Calculated properties

With HSE06 with spin–orbit coupling, we obtain for AlSb/GaSb0.9375As0.0625 (substrate: GaSb0.9375As0.0625(001)) a conduction band offset (second layer relative to the first layer) of -0.448 eV, a valence band offset (first layer relative to the second layer) of -0.401 eV, a theoretical band gap Eg of the first layer of 1.41 eV and a theoretical band gap Eg of the second layer of 0.561 eV.
With HSE06 with spin–orbit coupling, we obtain for Ge/Si₀.₅Ge₀.₃₇₅Sn₀.₁₂₅ (substrate: Ge(110)) a conduction band offset (second layer relative to the first layer) of -0.140 eV, a valence band offset (first layer relative to the second layer) of 0.254 eV, a theoretical band gap Eg of the first layer of 0.716 eV and a theoretical band gap Eg of the second layer of 0.831 eV.
Calculations on Al3Pb on amorphous Al2O3 with r2SCAN meta-GGA (remark: a learned potential made the glass) yield a Φm,vac (separated metal slab) of 4.04 eV and a rigid work of separation of 1.12 J/m2.
Calculations on InSe(0001) [P-6m2] covered by tetragonal TlInTe₂(110) with r2SCAN+rVV10 with HSE06 band edges yield a valence band offset (film relative to the substrate) of 1.12 eV and a conduction band offset (film relative to the substrate) of 0.930 eV.
With r2SCAN+rVV10, we obtain for Pa-3 FeS2(100) on P-421m BaSe3(001) a W_sep of 0.768 J/m2, a closest atomic contact across the interface of 2.35 Å and an interfacial dipole shift of 0.0848 eV.
Calculations on Fm-3m NaBr(100) on F-43m CdS(100) with r2SCAN+rVV10 yield a W_sep of 0.532 J/m2, a closest atomic contact across the interface of 2.84 Å and an interfacial dipole shift of -0.706 eV.
Calculations on a fcc Cu(111)/tetragonal CdZnTe₂(100) [zincblende (110)] junction with r2SCAN+rVV10 yield a closest atomic contact across the interface of 2.56 Å and an interfacial dipole shift of 0.518 eV.
With r2SCAN+rVV10 with HSE06 band edges, we obtain for trigonal BaMg₂P₂(0001) covered by InSe(0001) [P-6m2] a valence band offset (film relative to the substrate) of -1.01 eV and a conduction band offset (film relative to the substrate) of -1.67 eV.